Computed values

At the r²SCAN level, calcium difluoride [Fm-3m] (fluorite-type structure, in shear on (111) along [11-2], other stresses relaxed) (remark: past the first instability in r2SCAN) shows a distance between the Ca-F neighbours that the load stretches most (at 17.5% shear strain) of 2.530 Å, a distance between the Ca-F neighbours that the load stretches most (at 21% shear strain) of 2.587 Å, a distance between the Ca-F neighbours that the load stretches most (at 24.5% shear strain) of 2.671 Å, a distance between the Ca-F neighbours that the load stretches most (at 25.4% shear strain) of 2.703 Å, a distance between the Ca-F neighbours that the load stretches most (at 26.2% shear strain) of 2.730 Å and a distance between the Ca-F neighbours that the load stretches most (at 27.1% shear strain) of 2.757 Å.